First-principles data

1. Nb, (110) facet: DFT (r2SCAN) F adsorption energy (r2SCAN) -2.155 eV
2. tetragonal CoIn3 (P42/mnm), (111) facet: DFT (r2SCAN) F adsorption energy (r2SCAN) -0.784 eV